ωB97M-V//r2SCAN+rVV10 gives H2 adsorbed on single-layer MoS2 without a substrate (coverage 0.72 per nm², intact) (remark: not checked against measurements) an adsorption energy, defined as E(adsorbate/surface) − E(surface) − E(free adsorbate) of -0.05 eV.

RPBE gives MeNH2 adsorbed on bare RuAl(110) (coverage 1.00 per nm², intact) (remark: the same calculation in r2SCAN+rVV10 missed its lab check) an adsorption energy, defined as E(adsorbate/surface) − E(surface) − E(free adsorbate) of -0.66 eV.